First-principles data

TaCr2 (Fd-3m), Mn substituting for Cr, 1 in 16 / rMS-RPBEl / ΔE_sub -0.1 eV
Mn3Co4Ni5 (Amm2), neutral Mn vacancy (next to 6 Co and 6 Ni), 24-atom cell, from the pure elements / r²SCAN (remark: doubtful) / defect formation energy 2.5 eV
Sn4Au2Ni(001) slab (C2/m), 11.5 Å film / r2SCAN+rVV10 / work function Φ 4.6 eV
Nb2MoSe4Te2 (P3m1) / optB88-vdW / density of states N(E) averaged over approximately EF ± 0.4 eV 0.695 states/eV per atom
Zn4Ca2GeSi3 (C222), Ga_Si (5-fold site), 1 in 9 / GGA-PBEsol / density of states N(E) averaged over approximately EF ± 0.4 eV 0.200 states/eV per atom
HfSTe (P2/m), sheet, 1 layer / GGA-PBEsol / theoretical Eg 0.0 eV
Co3NiS8 (C2/m) / PBEsol+DMFT / maximum PM-phase persistent d-shell moment 0.120 μ_B / maximum instantaneous local moment of a d shell 1.351 μ_B / mass enhancement m*/m 1.141
RhIrNb2 (P4/mmm) / GGA-PBEsol / density of states N(E) averaged over approximately EF ± 0.4 eV 0.823 states/eV per atom / GH 102.3 GPa / E_VRH 271.6 GPa / elastic constant C11 328.9 GPa / elastic constant C12 241.4 GPa / elastic constant C13 196.3 GPa
CdPb4STe4(11-20) slab (R-3m), 4.4 Å film / HSE / theoretical lowest direct bandgap 1.961 eV
rock-salt PbSe, Be_Pb, 1 in 16 / LDA (remark: doubtful: it includes the strain energy of another functional's geometry) / ΔE_sub 0.6 eV
Os3RuTe4Se4 (C2/m) / PET-MAD-S 1.6 (machine-learned potential) / isotropic aggregate VS 2.871 km/s / Debye temperature from elastic constants 341.2 K
Hg2Ba4AsP3 (Cm) / M06-SX / theoretical Eg 0.9 eV
Nb6Si3S3TeSe2 (P31m) / rev-vdW-DF2 / density of states N(E) averaged over approximately EF ± 0.4 eV 0.446 states/eV per atom / ΔH_mix relative to Nb2SiSTe (P3m1) and Nb2SiSSe (P3m1) 0.062 meV atom⁻¹
Mn4GeS8 (F-43m), (001) surface, 4.6 Å film / HSE / net magnetization 1.2 μ_B/atom
FeRuTiGe (F-43m) / r²SCAN / theoretical lowest direct bandgap 0.453 eV
CsH (P6_3/mmc), neutral V_H, 36-atom cell, Cs-rich / PBEsol+D3(BJ) / defect formation energy 0.4 eV
B8 AlP(10-10) slab, 12.4 Å film / HSE (remark: doubtful: it includes the strain energy of another functional's geometry) / γ_surf 1.2 J/m²
Sc2YN3(100) slab (Pmmn), 6.5 Å film / HISS / CBM depth below vacuum 1.5 eV
PtSeTe (P2_1/m), neutral Pt_Se, 24-atom cell / r²SCAN / density of states N(E) averaged over approximately EF ± 0.4 eV 0.258 states/eV per atom
B2 ZnSc, neutral V_Zn, 32-atom cell / GGA-PBEsol / density of states N(E) averaged over approximately EF ± 0.4 eV 0.931 states/eV per atom
ZnPd2Zr3 (P4mm), neutral V_Pd (13-fold site), 24-atom cell / GGA-PBEsol / density of states N(E) averaged over approximately EF ± 0.4 eV 0.808 states/eV per atom
Mo3W4Ta (Pmmm), Cr_Mo (site 1 of 2), 1 in 12 / r²SCAN / a-axis lattice constant 3.162 Å / b lattice parameter 4.483 Å / lattice parameter c 8.974 Å / average distance from the impurity site to the 8 nearest atoms 2.699 Å / relative variation of the volume per atom -0.737 %
4H-AgI, 2D form, 2 layers / HSE06+D3 / electron band mass 0.31 m_0
PtRu (P4/nmm), neutral V_Ru, 36-atom cell / HSE12 / density of states N(E) averaged over approximately EF ± 0.4 eV 0.657 states/eV per atom